Simulation summary

[DD-r²SCAN] monoclinic HfO2 in P21/c, no. 14, substitutional technetium on the hafnium site, N↑ − N↓ equivalent to 2 μB at q = -1 and 1 μB at q = -2: transition level ε(-/2-) measured from the VBM = 5.39 eV, transition level ε(-/2-) measured down from the CBM = 1.19 eV
[PBEsol on r²SCAN geometries] an extra Ru atom in amorphous Si3N4, mean over cells' lowest sites (remark: not checked against measurements; a learned potential made the glass; the guest binds to a flaw of the glass in some cells; inside a band): transition level ε(3+/2+) measured from the VBM = -0.28 eV
[DD-PBE0 on r²SCAN geometries] interstitial Y in a-SiN:H with 20 at.% H, mean over cells' lowest sites (remark: not checked against measurements; the glass is a bond-switching model): transition level ε(3+/+) measured from the VBM = 2.25 eV
[HISS] diamond cubic elemental silicon, Ga_{Si}–V_{Si} pair, net spin 0 μB at charge +1 and 1 μB at charge 0 (remark: this method missed its lab check): transition level ε(+/0) measured from the VBM = 0.39 eV, transition level ε(+/0) measured down from the CBM = 1.03 eV
[r²SCAN+rVV10] V_Sn in free-standing monolayer SnO (remark: such values missed their lab check): transition level ε(+/0) measured from the VBM = 0.04 eV, transition level ε(+/0) measured down from the CBM = 3.37 eV, ε(+1/0) vs. vacuum = -5.81 eV, transition level ε(0/-) measured from the VBM = 0.95 eV, transition level ε(0/-) measured down from the CBM = 2.47 eV, ε(0/-1) vs. vacuum = -4.91 eV
[r²SCAN+rVV10] Ir substitutional at the Mo site of freestanding single-layer 2H-MoTe₂ (remark: such values missed their lab check): transition level ε(0/-) measured from the VBM = 1.07 eV, transition level ε(0/-) measured down from the CBM = 0.10 eV, ε(0/-1) vs. vacuum = -4.00 eV
[DD-r²SCAN] alpha-aluminum(III) oxide in R-3c, point defect Ir_{Al}, net spin 0 μB at charge 0 and 1 μB at charge -1: transition level ε(0/-) measured from the VBM = 7.30 eV, transition level ε(0/-) measured down from the CBM = 2.85 eV
[HSEsol] rutile tin(IV) oxide in P4₂/mnm, point defect In_{Sn}, in its lowest form at each charge (remark: not checked against measurements): transition level ε(+/0) measured from the VBM = 0.19 eV, pressure derivative of the (+1/0) level position above the valence-band maximum = -6 meV/GPa, pressure coefficient of EC − ε(+1/0) = 59 meV/GPa
[rev-vdW-DF2] C substitutional at the S site of freestanding single-layer GaS (remark: such values missed their lab check): transition level ε(2+/+) measured from the VBM = -0.62 eV, transition level ε(2+/+) measured down from the CBM = 3.05 eV, ε(+2/+1) vs. vacuum = -7.07 eV, transition level ε(+/0) measured from the VBM = -0.15 eV, transition level ε(+/0) measured down from the CBM = 2.58 eV, ε(+1/0) vs. vacuum = -6.60 eV
[r²SCAN with HSE06 band edges] alpha-Si3N4 in P31c, interstitial Mg (remark: a lower state may be missing; the host's gap may be too narrow): transition level ε(2+/0) measured from the VBM = 4.52 eV, transition level ε(2+/0) measured down from the CBM = 1.62 eV
[DD-r²SCAN] indium gallium zinc oxide in P2/m, N_{O}–N_{O} pair, with its cations ordered, in its lowest form at each charge (remark: the spin is unsure; its two charges lie on unlike sites or axes; not checked against measurements): transition level ε(2+/+) measured from the VBM = 2.58 eV, pressure derivative of the (+2/+1) level position above the valence-band maximum = -49 meV/GPa, pressure coefficient of EC − ε(+2/+1) = 72 meV/GPa
[r²SCAN+rVV10] Janus 2H WSSe monolayer (no substrate) with substitutional N_Se (remark: such values missed their lab check): transition level ε(+/0) measured from the VBM = -0.16 eV, transition level ε(+/0) measured down from the CBM = 2.01 eV, ε(+1/0) vs. vacuum = -5.82 eV, transition level ε(0/-) measured from the VBM = 0.80 eV, transition level ε(0/-) measured down from the CBM = 1.05 eV, ε(0/-1) vs. vacuum = -4.86 eV
[dielectric-dependent range-separated hybrid r²SCAN] Cr substitutional at the W site of freestanding single-layer 2H-WS₂ (remark: such values missed their lab check): transition level ε(0/-) measured from the VBM = 2.17 eV, transition level ε(0/-) measured down from the CBM = 0.76 eV, ε(0/-1) vs. vacuum = -4.26 eV
[HSE06] β-gallium sesquioxide, point defect Rh_{Ga}, in its lowest form at each charge (remark: not checked against measurements): transition level ε(+/0) measured from the VBM = 1.51 eV, pressure derivative of the (+1/0) level position above the valence-band maximum = 6 meV/GPa, pressure coefficient of EC − ε(+1/0) = 40 meV/GPa
[G0W0@r²SCAN + r²SCAN relaxation energies] c-boron monoarsenide, point defect N_{As} (remark: not converged with the cell's size; not checked against measurements): transition level ε(0/-) measured from the VBM = 1.89 eV
[r²SCAN with HSE06 band edges] cubic ceric oxide, point defect Crᵢ (remark: a lower state may be missing; less sure for a partly filled d or f shell; r2SCAN misplaces the host's 4f levels; the host's gap may be too narrow): transition level ε(3+/2+) measured from the VBM = 2.37 eV, transition level ε(3+/2+) measured down from the CBM = 1.26 eV
[HSE06] 4H-SiC in P63mc, Ti on Si's site next to a vacancy of C, on the hexagonal site of C and the quasi-cubic site of Si, net spin 1 μB at charge -1 and 0 μB at charge -2: transition level ε(-/2-) measured from the VBM = 2.41 eV, transition level ε(-/2-) measured down from the CBM = 0.73 eV
[HISS] zinc-blende Si₀.₅Ge₀.₅ in F-43m, Ga_{Si}–V_{Si} pair, an ordered alloy, net spin 1 μB at charge 0 and 0 μB at charge -1 (remark: the same atoms are lower as another defect; the spin is unsure; may be a broken-symmetry spin state; this method missed its lab check): transition level ε(0/-) measured from the VBM = 0.43 eV, transition level ε(0/-) measured down from the CBM = 0.92 eV
[HSE06] α-quartz silicon(IV) oxide in P3₂21, point defect Ir_{Si} (remark: spin-orbit coupling matters here, and is left out; less sure for a partly filled d or f shell; a charge may not be stable; the carriers may be the host's own; the host's gap may be too narrow): transition level ε(2+/+) measured from the VBM = 0.13 eV, transition level ε(2+/+) measured down from the CBM = 7.70 eV
[r²SCAN+rVV10 with HSE06 band edges + a hydrogenic model with r²SCAN's band mass] zinc-blende InSb in F-43m, Cl on Sb's site (remark: an unsure finite-size correction; spin-orbit coupling matters here, and is left out; this method missed its lab check): transition level ε(2+/+) measured from the VBM = 0.35 eV, transition level ε(2+/+) measured down from the CBM = 0.01 eV, transition level ε(+/0) measured from the VBM = 0.36 eV, transition level ε(+/0) measured down from the CBM = 0.00 eV
[r²SCAN+rVV10] Sc on Mo's site in free-standing monolayer 2H-MoSe2 (remark: such values missed their lab check): transition level ε(+/0) measured from the VBM = -0.20 eV, transition level ε(+/0) measured down from the CBM = 1.77 eV, ε(+1/0) vs. vacuum = -5.78 eV, transition level ε(0/-) measured from the VBM = 0.75 eV, transition level ε(0/-) measured down from the CBM = 0.82 eV, ε(0/-1) vs. vacuum = -4.83 eV
[r²SCAN+rVV10 + SOC] Fe_W–V_Se complex in free-standing monolayer 2H-WSe₂ (remark: such values missed their lab check): transition level ε(+/0) measured from the VBM = -0.07 eV, transition level ε(+/0) measured down from the CBM = 1.49 eV, ε(+1/0) vs. vacuum = -5.16 eV, transition level ε(0/-) measured from the VBM = 0.91 eV, transition level ε(0/-) measured down from the CBM = 0.51 eV, ε(0/-1) vs. vacuum = -4.18 eV
[HSE06] MgO in Fm-3m, vacancy of O, in its lowest form at each charge (remark: not checked against measurements): transition level ε(2+/+) measured from the VBM = 2.57 eV, pressure derivative of the (+2/+1) level position above the valence-band maximum = -23 meV/GPa, pressure coefficient of EC − ε(+2/+1) = 87 meV/GPa
[r2SCAN] additional In atom in organosilicate glass (SiCOH) containing one CH3 group for every three Si, mean over cells' lowest sites (remark: not checked against measurements; the glass is a bond-switching model; inside a band): transition level ε(2+/+) measured from the VBM = -0.32 eV
[DD-r²SCAN] wurtzite aluminium nitride in P6₃mc, B_{Al}–Li_{Al} pair, in its lowest form at each charge (remark: not checked against measurements): transition level ε(0/-) measured from the VBM = 1.68 eV, pressure derivative of the (0/-1) level position above the valence-band maximum = -1 meV/GPa, pressure coefficient of EC − ε(0/-1) = 45 meV/GPa
[DD-RSH-CAM] tetragonal barium metatitanate, point defect Crᵢ (remark: the perfect host is probably unstable at 0 K; a lower state may be missing; less sure for a partly filled d or f shell; this method missed its lab check): transition level ε(3+/2+) measured from the VBM = 1.73 eV, transition level ε(3+/2+) measured down from the CBM = 2.62 eV
[HSE06] freestanding 1T-HfS₂ monolayer with one Hf vacancy (remark: the same atoms are lower as another defect; one charge is never the lowest in HSE06 (negative U); such values missed their lab check): transition level ε(2+/+) measured from the VBM = 0.57 eV, transition level ε(2+/+) measured down from the CBM = 1.61 eV, ε(+2/+1) vs. vacuum = -6.49 eV
[HSE06] trigonal lithium metaniobate, point defect Pᵢ (remark: a lower state may be missing; an unsure finite-size correction; the host's gap is unsure; this method missed its lab check): transition level ε(5+/3+) measured from the VBM = 3.03 eV, transition level ε(5+/3+) measured down from the CBM = 2.20 eV
[HSE06] alpha-beryllium monoxide, point defect B_{O} (remark: the host's gap may be too narrow): transition level ε(2-/3-) measured from the VBM = 7.25 eV, transition level ε(2-/3-) measured down from the CBM = 2.32 eV
[HSE06] cubic dysprosium sesquioxide, point defect Al_{Dy}, on the 8a site with 6 O neighbours at a mean 2.28 Å (remark: a charge may not be stable; the carriers may be the host's own; the host's gap may be too narrow; 4f levels left out): transition level ε(4+/3+) measured from the VBM = 0.21 eV, transition level ε(4+/3+) measured down from the CBM = 5.26 eV, transition level ε(3+/2+) measured from the VBM = 0.28 eV, transition level ε(3+/2+) measured down from the CBM = 5.20 eV
[G0W0@r²SCAN + r²SCAN+rVV10 relaxation energies] 3R-MoS2 in R3m, As on Mo's site (remark: a charge may not be stable; not converged with the cell's size; not checked against measurements): transition level ε(-/2-) measured from the VBM = 1.33 eV
[DD-r²SCAN] zinc-blende gallium monophosphide, point defect O_{P}, in its lowest form at each charge (remark: not checked against measurements): transition level ε(0/-) measured from the VBM = 1.50 eV, pressure derivative of the (0/-1) level position above the valence-band maximum = -19 meV/GPa, pressure coefficient of EC − ε(0/-1) = 1 meV/GPa